DFT results

When the surface reaction CoF(ads) → Co(ads) + F(ads) on Co/Si-terminated CoSi2(110) is calculated with rev-vdW-DF2, the d_TS(Co-F), breaking bond is 1.88 Å, the imaginary frequency of the transition state (magnitude, rigid slab) is 144 1/cm, the Q_ads^TS (Bader, net) is -0.62 e and the ZPE difference between transition state and initial state is 0.00 eV.